Formula, Method, Binding of CF4 [kJ/mol], Binding of NF3 [kJ/mol], Largest sphere that fits [Å], Largest sphere that passes [Å]
Mg₂(O₂C–C≡C–CO₂)₂(dabco), PBE-D4, 19.5, 16.5, 6.91, 5.7